ferroelectric t-PbZr0.5Ti0.5O3(001) (P4mm) between (001)-oriented platinum plates with no voltage across them, 16 cation planes thick, ending in (Zr,Ti)O2 below and PbO above, ordered alloy, fcc Pt strained to fit the film, abrupt single-domain model
functional: LDA on r²SCAN+rVV10 geometries
remark: not checked against measurements
difference between the polarities in the two interfaces' mean electron barrier (polarized up minus down): -0.11 eV
energy difference between the polarities (polarized up minus down): -0.49 J/m²

hydroxylated α-cristobalite SiO2(101) (single silanols, 4.9 OH/nm²), band of the Hf-O stretch of OH bonded to Ga and Hf (mixed with the skeletal bend at Ga bonded to two C and two O; one mode per cell) at the reacting site after the step Hf-O-H* + GaMe3 → Hf-O-GaMe2* + CH4 (earlier: HfCl4 binds at O-H and loses Cl as HCl, then H2O replaces the grafted group's Cl with OH, releasing HCl (three times)), computational cell 1.6 nm² in area
functional: GGA-PBEsol
remark: not checked against measurements; the product may have lower forms; rough, from few k-points
infrared intensity (per cell, summed over both in-plane directions): 72 km/mol

gallium nitride, complex of N-site As and a Li interstitial defect, charge +1, atom: Li with 3 N at 1.98 to 2.00 Å, 6 Ga at 2.35 to 2.45 Å and 1 As at 2.56 Å, part of the defect
functional: r²SCAN
Bader charge of Li (ground state): 0.81 e

bare a-InGaZnO4 (amorphous InGaZnO4) surface, band of the Al-O stretch of O bonded to Al and three Zn (mixed with the motion of the slab's own bonds; one mode per cell) at the reacting site before the step AlMe2* → AlMe* + Me* (earlier: AlMe3 monomer dissociates at its bond to Me), computational cell 1.2 nm² in area
functional: r²SCAN+rVV10
remark: one small patch, and a learned potential made the glass
mean length of the stretching bonds: 1.865 Å
Cartesian force constant between the bond's two atoms (along the bond): 7.5 eV/Å²
share of the named motion in the band: 33 %

reaction H2* → 2 H* on Ru/Si-terminated CsCl-type RuSi(110) precovered with 8.2 Cl per nm², slab area 0.97 × 10⁻¹⁴ cm² per cell
functional: optB88-vdW//rev-vdW-DF2
remark: the same calculation in rev-vdW-DF2 missed its lab check on clean surfaces' barriers; the layer rearranges into a higher form than its reference, and a lower one may exist; the layer has a lower arrangement that the search missed; the surface itself rearranges; the search may have missed a lower arrangement of the layer
activation barrier from the adsorbed reactant: 0.89 eV

bare (010) facet of β-phase Ga2O3, band of the antisymmetric C-H stretch of CH3 bonded to Si (4 modes per cell) at the reacting site after the step SiMe3(NMe2) → SiMe3* + NMe2*, computational cell 1.4 nm² in area
functional: GGA-PBEsol
remark: the product may have lower forms
mean length of the stretching bonds: 1.104 Å

the gas-phase oxidative addition IrCp(CO) + HBr → IrHCpBr(CO)
functional: ωB97X-D3(BJ)
Br-H distance (broken bond, in the product): 2.76 Å
Br-H Mayer bond order (broken bond, in the product): 0.02
Ir-Br distance (new bond in the product): 2.47 Å
Ir-Br Mayer bond order (new bond in the product): 0.77
Ir-H distance (new bond in the product): 1.57 Å
Ir-H Mayer bond order (new bond in the product): 0.86

purple plague (space group Fm-3m), Au-site Ni, chemical potentials bounded by the elemental phases or spontaneous vacancy formation, competing compounds not considered
functional: RPBE on r²SCAN geometries
remark: not checked against measurements
solution energy (Au-rich, Ni from bulk Ni): -0.19 eV
solution energy (Al-rich, Ni from bulk Ni): -1.44 eV

gaseous In(MeCp)Me, name: methyl(methylcyclopentadienyl)indium
functional: binary-encounter-Bethe (BEB) theory on G0W0 levels//ωB97X-D3(BJ)
remark: not checked against measurements
electron-impact ionization rate coefficient (Maxwellian electrons, kT = 2 eV): 1.6e-15 m³/s
electron-impact ionization rate coefficient (Maxwellian electrons, kT = 3 eV): 8.7e-15 m³/s
electron-impact ionization rate coefficient (Maxwellian electrons, kT = 5 eV): 4.3e-14 m³/s
electron-impact ionization rate coefficient (Maxwellian electrons, kT = 10 eV): 1.9e-13 m³/s

Si–O bond cleavage by aqueous OH⁻ in the low-k organosilicate cluster model Si(CH3)(OH)2-OSiH3, microsolvated by 2 extra waters, 1 mol/L etchant, associative route
functional: LC-ωPBE-D3(BJ)/SMD//B3LYP-D4
remark: this method missed its lab check; the change with temperature is unreliable
log10 of the Eyring rate per bond in s⁻¹ (80 °C, 1 mol/L of etchant): 4.0

hafnium carbide (space group Fm-3m), Cl interstitial defect, another low-energy configuration, substitutional Cl on the C sublattice with the ejected C left off-lattice, Cl with 6 Hf and 6 C neighbors and 0.04 Å from the closest C site of the perfect crystal
functional: r²SCAN+rVV10 on rescaled r²SCAN geometries
remark: not checked against measurements
relative energy (above r2SCAN's most stable site, which has Cl next to 6 Hf and 2 C, host C displaced off the lattice sites; without zero-point energy): 0.12 eV

molybdenum disilicide (space group I4/mmm), vacancy-mediated migration of Mg, substitutional on the Si site, paired with V_Si
functional: r²SCAN
Bader charge of Mg (at the transition state): 1.58 e
magnetic moment of Mg (at the transition state): 0 μB
relaxation volume (at the transition state): 4.6 Å³
shortest Mg-Si distance (at the transition state): 2.58 Å
shortest Mg-Mo distance (at the transition state): 2.69 Å